DFT results

Formula & Space group & Case & Functional & Remark & Result \\
\hline
Pd5PtSn2 & I4/mmm, #139 & - & optB88-vdW & - & atomic volume 16.5 A^3/atom \\
Cu2In4SbPSe4 & C222 & - & N12-SX & - & calculated bandgap energy 0.44 eV \\
InGa5Bi6 & P3m1 & - & r2SCAN meta-GGA & - & atomic volume 33.1 A^3/atom \\
Hg2LiS4Tl & I-42m, #121 & - & TM & - & atomic volume 24.5 A^3/atom \\
chalcopyrite N2SnZn & - & - & HSE06 hybrid DFT & - & calculated bandgap energy 1.18 eV \\
AlInS6Y2 & R3, #146 & - & HSE06 hybrid DFT & - & atomic volume 22.2 A^3/atom \\
Ge3Y2Zn & P-6m2, #187 & - & r²SCAN+SOC & - & atomic volume 20.5 A^3/atom \\
LiSrCuCl5F & P1 & - & HISS & - & atomic volume 21.4 A^3/atom \\
Zr2NbIn & P4/mmm & - & GGA-PBEsol & - & K_0 115 GPa \\
Na2CsNbO4 & I-42m & -1% biaxial strain in the (001) plane & BLYP+D3(BJ) & without LO-TO splitting & highest-frequency Γ mode without LO–TO splitting 790 cm^-1 \\
SeTi2 & P6_3/mmc, #194 & -1.2% biaxial strain parallel to (0001) & HSE06 hybrid DFT & - & calculated bandgap energy 0.00 eV \\
AgIn5S8 & F-43m, #216 & - & PET-OMAD-S (machine-learned potential) & - & ΔE_f -0.56 eV atom⁻¹ \\